DFT results

transition-state theory on r2SCAN+rVV10 gives the reaction Si-O + H2S → Si-SH + H-O of one molecule with one Si-O bond in HfSiO4 in non-crystalline form (at one 1.63 Å bond picked for a low transition state, with the attacked Si bonded to 4 O, and the leaving O to 1 Si and 1 Hf at an angle of 121° to the bond) (remark: not checked against measurements; a learned potential made the glass; other bonds change too; may be several orders of magnitude too high; the search is unsure in glasses with a metal; the highest of 2 saddles; rough, as the saddle's unstable mode wasn't resolved; no tunnelling or back reaction) a decadic logarithm of the rate in s⁻¹, normalised per bond, with the dissolved molecules in equilibrium with 1 bar of gas at 25 °C of -14.8.

transition-state theory on r2SCAN+rVV10 gives the reaction Ga-O + NH3 → Ga-NH2 + H-O of one molecule with one Ga-O bond in amorphous Ga2O3 (at one 2.01 Å bond picked as typical, with the attacked Ga bonded to 6 O, and the leaving O to 3 Ga at angles of 112° and 136° to the bond) (remark: not checked against measurements; a learned potential made the glass; other bonds change too; may be several orders of magnitude too high; the search is unsure in glasses with a metal; rough, as the saddle's unstable mode wasn't resolved; includes a lasting rearrangement of the glass; a higher saddle may lie on the way; no tunnelling or back reaction) a decadic logarithm of the rate in s⁻¹, normalised per bond, with the dissolved molecules in equilibrium with 1 bar of gas at 25 °C of -31.5.

transition-state theory on r2SCAN+rVV10 gives the reaction Zn-O + CH3OH → Zn-OCH3 + H-O of one molecule with one Zn-O bond in Zn2SiO4 in non-crystalline form (at one 1.97 Å bond picked as typical, with the attacked Zn bonded to 4 O, and the leaving O to 1 Si and 2 Zn at angles of 117° and 130° to the bond) (remark: not checked against measurements; a learned potential made the glass; other bonds change too; may be several orders of magnitude too high; the search is unsure in glasses with a metal; rough, as the saddle's unstable mode wasn't resolved; leaves out any barrier to the bond's final parting; includes a lasting rearrangement of the glass; no tunnelling or back reaction) a decadic logarithm of the rate in s⁻¹, normalised per bond, with the dissolved molecules in equilibrium with 1 bar of gas at 25 °C of -36.4.

transition-state theory on r2SCAN+rVV10 predicts that the reaction Si-O + CH3OH → Si-OCH3 + H-O of one molecule with one Si-O bond in hydrogen-free a-SiOC containing 9 at.% carbon (Si42C10O64 cell) (at one 1.67 Å bond picked as typical, with the attacked Si bonded to 3 O and 1 C, and the leaving O to 2 Si at an angle of 131° to the bond) (remark: not checked against measurements; the glass is a bond-switching model; other bonds change too; no tunnelling or back reaction) has a decadic logarithm of the rate in s⁻¹, normalised per bond, with the dissolved molecules in equilibrium with 1 bar of gas at 400 °C of -10.9 and a decadic logarithm of the rate in s⁻¹, normalised per bond, with the dissolved molecules in equilibrium with 1 bar of gas at 900 °C of -4.8.

transition-state theory on r2SCAN+rVV10 predicts that the reaction Zn-O + H2 → Zn-H + H-O of one molecule with one Zn-O bond in InGaZnO4 in non-crystalline form (at one 1.99 Å bond picked for a low product, with the attacked Zn bonded to 4 O, and the leaving O to 1 Ga, 1 Zn and 1 In at angles of 100° and 116° to the bond) (remark: not checked against measurements; a learned potential made the glass; other bonds change too; may be several orders of magnitude too high; the search is unsure in glasses with a metal; reducing the cations instead may be far more favourable; includes a lasting rearrangement of the glass; no tunnelling or back reaction) has a decadic logarithm of the rate in s⁻¹, normalised per bond, with the dissolved molecules in equilibrium with 1 bar of gas at 25 °C of -15.6.

transition-state theory on r2SCAN+rVV10 predicts that the reaction Ge-S + NH3 → Ge-NH2 + H-S of one molecule with one Ge-S bond in GeS2 in non-crystalline form (at one 2.42 Å bond picked for a low product, with the attacked Ge bonded to 2 S, and the leaving S to 2 Ge at an angle of 89° to the bond) (remark: not checked against measurements; a learned potential made the glass; the highest of 2 saddles; includes a lasting rearrangement of the glass; no tunnelling or back reaction) has a decadic logarithm of the rate in s⁻¹, normalised per bond, with the dissolved molecules in equilibrium with 1 bar of gas at 400 °C of 3.6 and a decadic logarithm of the rate in s⁻¹, normalised per bond, with the dissolved molecules in equilibrium with 1 bar of gas at 900 °C of 4.9.

transition-state theory on r2SCAN+rVV10 gives the reaction Sn-O + HBr → Sn-Br + H-O of one molecule with one Sn-O bond in amorphous SnO2 (at one 2.05 Å bond picked as typical, with the attacked Sn bonded to 6 O, and the leaving O to 3 Sn at angles of 102° and 130° to the bond) (remark: not checked against measurements; a learned potential made the glass; other bonds change too; the search is unsure in glasses with a metal; includes a lasting rearrangement of the glass; no tunnelling or back reaction) a decadic logarithm of the rate in s⁻¹, normalised per bond, with the dissolved molecules in equilibrium with 1 bar of gas at 400 °C of -32.5 and a decadic logarithm of the rate in s⁻¹, normalised per bond, with the dissolved molecules in equilibrium with 1 bar of gas at 900 °C of -16.4.

transition-state theory on r2SCAN+rVV10 gives the reaction Al-O + CH3OH → Al-OCH3 + H-O of one molecule with one Al-O bond in LaAlO3 in non-crystalline form (at one 1.72 Å bond picked for a low transition state, with the attacked Al bonded to 4 O, and the leaving O to 1 Al and 2 La at angles of 103° and 143° to the bond) (remark: not checked against measurements; a learned potential made the glass; other bonds change too; the search is unsure in glasses with a metal; rough, as the saddle's unstable mode wasn't resolved; the attacked bond doesn't fully break; a higher saddle may lie on the way; no tunnelling or back reaction) a decadic logarithm of the rate in s⁻¹, normalised per bond, with the dissolved molecules in equilibrium with 1 bar of gas at 400 °C of -2.1 and a decadic logarithm of the rate in s⁻¹, normalised per bond, with the dissolved molecules in equilibrium with 1 bar of gas at 900 °C of 0.3.